DFT results

Q: What does RPBE at r2SCAN's lattice give for v_{C}–Mg_{Si} in 4H-silicon carbide (P6₃mc) (4H, q = 0, Cs symmetry)?
A: The ⟨d(Mg–C)⟩ over 3 C neighbors of the defect Mg is 2.092 angstrom.